Ba2Sr2Hf3Nb4O15 [P4/mmm]; DFT (r2SCAN); mass per unit volume: 7.44 g/cm3; decomposition energy (negative if stable): 18 meV atom⁻¹; cohesive energy: 6.88 eV/atom; total density of states (TDOS) at EF: 0.10 per eV per atom
LiCaMgSiN3 [C2/m]; HSEsol; enthalpy of formation: -1.1 eV/atom